DFT results

r²SCAN gives Mg₆Al₇ (R-3m, rhombohedral) a mean Bader basin volume (Mg) of 8.9 Å³ and a mean Bader basin volume (Al) of 27.3 Å³. As measured, PbI2 (P-3m1) has a refractive index of 2.8 (at 589 nm, in the basal plane) and a refractive index of 2.13 (at 589 nm, along c). r2SCAN+rVV10 shifted to the HSE06 gap predicts that 2H-PbI₂ has a refractive index at 589 nm (across c) of 2.68 and a refractive index at 589 nm (along c) of 2.62. r²SCAN predicts that Rh₄SnSb (Cmcm, orthorhombic) has a width of hyperbolic range of 0.00 eV and a mean interband ε2 from 800 to 2500 nm of 39. r2SCAN+rVV10 shifted to the HSE06 gap predicts that C₆H₁₄O₉ (C2/c, monoclinic) has an onset of direct absorption at 1 per μm of 7.07 eV, a computed onset above band gap of 0.13 eV, an onset of direct absorption at 10 per μm of 7.75 eV, a direct absorption at 589 nm of 0.00 per μm and an efficiency of an ideal solar cell 0.5 μm thick by direct absorption of 0.0 %. r²SCAN gives Nb₂MnPd₉ (P4/mmm, tetragonal) an elastic constant (C11) of 277 GPa, an elastic constant (C12) of 154 GPa, an elastic constant (C13) of 149 GPa, an elastic constant (C33) of 266 GPa, an elastic constant (C44) of 106 GPa and an elastic constant (C66) of 111 GPa. r²SCAN predicts that CaAlGe (P6₃/mmc, hexagonal) has an interband ε2 (0.5 eV) of 1.8, an interband ε2 (0.75 eV) of 3.1, an interband ε2 (1 eV) of 3.5, an interband ε2 (1.25 eV) of 14, an interband ε2 (1.5 eV) of 19 and an interband ε2 (2 eV) of 18. r2SCAN+U gives Ba₂YFeO₅ (P2₁/c, monoclinic) a mean Bader basin volume (Ba) of 24.5 Å³, a mean Bader basin volume (Y) of 12.3 Å³, a mean Bader basin volume (Fe) of 10.0 Å³ and a mean Bader basin volume (O) of 15.8 Å³. r²SCAN predicts that Na₃Sc₂NpS₆ (C2/m, monoclinic) has a mean Bader basin volume (Na) of 9.2 Å³, a mean Bader basin volume (Sc) of 10.3 Å³, a mean Bader basin volume (Np) of 20.2 Å³ and a mean Bader basin volume (S) of 31.5 Å³. r2SCAN shifted to the HSE06 gap gives OsSi₄As₄ (P1, triclinic) a refractive index at 589 nm (at 24° from c) of 4.02, a refractive index at 589 nm (at 20° from b) of 4.11 and a refractive index at 589 nm (at 39° from a) of 4.23. r2SCAN+U gives SrCeO2Br (Cmc21) a quadrupole coupling size (O) of 0.562 MHz, a highest NQR line (O) of 0.166 MHz, a field gradient Vzz (Br) of -4.61 ×10²¹ V/m², a field gradient's asymmetry (Br) of 0.04, a quadrupole coupling size (Br) of 34.4 MHz and a highest NQR line (Br) of 17.2 MHz. r2SCAN+rVV10 predicts that LiGaThCl₆ (P-31c, trigonal) has an electrons per atom (filled shells, Cl 3p) of 5.4 and a band centre from the valence band top (filled shells, Cl 3p) of -2.58 eV. r2SCAN+rVV10 shifted to the HSE06 gap gives HgRuBr₂F₄ (C2/m, monoclinic) a computed onset above band gap of 0.06 eV, an onset of direct absorption at 10 per μm of 3.14 eV, a direct absorption at 589 nm of 0.00 per μm and an efficiency of an ideal solar cell 0.5 μm thick by direct absorption of 7.6 %. r²SCAN predicts that Ru2Be3 (P4/mbm) has a resistivity times mean free path along worst axis of 129 ×10⁻¹⁶ Ω m². r²SCAN predicts that Sm3Ga (Pm-3m) has a plasma frequency of 4.00 eV, a rms Fermi velocity of 3.84 ×10⁵ m/s and a resistivity times mean free path of 12.4 ×10⁻¹⁶ Ω m². r²SCAN gives Ca₂NiAsN (P4/mmm, tetragonal) a mean interband ε2 from 800 to 2500 nm of 6.3. r²SCAN predicts that LaY₂In₂ (P-1, triclinic) has an electrons per atom (filled shells, In 5s) of 1.2, a band centre from the Fermi level (filled shells, In 5s) of -5.52 eV, an electrons per atom (filled shells, In 5p) of 2.3 and a band centre from the Fermi level (filled shells, In 5p) of -1.63 eV.